First-principles data

Within r2SCAN+SOC, a BaIr8P4(110) slab (space group I4/m, tetragonal) (d_slab = 22.0 Å) is found to have a work function of 5.18 eV.